Computed values

Calculations on orthorhombic SrIn2UCl8 in Pmmm with r2SCAN+rVV10 yield a sizes of spin moments (with spin-orbit coupling, U) of 1.82 μB and a net spin moment (with spin-orbit coupling) of 1.91 μB per formula unit.
With r2SCAN+rVV10, we obtain for rhombohedral Cs4La3PaSe8 in R-3m a sizes of spin moments (with spin-orbit coupling, Pa) of 1.15 μB.
Calculations on triclinic OsHCl6 in P-1 with r2SCAN+rVV10 yield a sizes of spin moments (with spin-orbit coupling, Os) of 1.41 μB.
Calculations on monoclinic Rb2Bi2US6 in C2/m with r2SCAN+rVV10 yield a sizes of spin moments (with spin-orbit coupling, U) of 1.77 μB.
With r2SCAN+U, we obtain for PuTiF6 in P-1 a sizes of spin moments (with spin-orbit coupling, Pu) of 4.25 μB, a sizes of spin moments (with spin-orbit coupling, Ti) of 0.72 μB and a net spin moment (with spin-orbit coupling) of 5.86 μB per formula unit.
Calculations on monoclinic ZnNiAu2O6 in C2/c with r2SCAN+U yield a sizes of spin moments (with spin-orbit coupling, Ni) of 1.39 μB and a net spin moment (with spin-orbit coupling) of 0.07 μB per formula unit.
With r2SCAN+rVV10, we obtain for K4La3PuTe8 in R-3m a sizes of spin moments (with spin-orbit coupling, Pu) of 4.80 μB and a net spin moment (with spin-orbit coupling) of 4.86 μB per formula unit.
With DFT-r2SCAN, we obtain for TaNiIrGa in I-4m2 a sizes of spin moments (with spin-orbit coupling, Ni) of 0.64 μB, a sizes of spin moments (with spin-orbit coupling, Ir) of 0.16 μB and a net spin moment (with spin-orbit coupling) of 0.99 μB per formula unit.
Calculations on cubic Ba4MnSb3O12 in Im-3m with r2SCAN+U yield a sizes of spin moments (with spin-orbit coupling, Mn) of 4.19 μB.
Calculations on monoclinic Li3MnU2Se6 in C2/m with DFT-r2SCAN yield a sizes of spin moments (with spin-orbit coupling, Mn) of 4.46 μB and a sizes of spin moments (with spin-orbit coupling, U) of 2.17 μB.
Calculations on tetragonal Sr2AlWO6 in I4/mmm with r2SCAN+U yield a sizes of spin moments (with spin-orbit coupling, W) of 0.39 μB.
With r2SCAN+U, we obtain for orthorhombic Fe2(TeO3)3 (iron(III) tellurite) in Pnma a sizes of spin moments (with spin-orbit coupling, Fe) of 3.92 μB.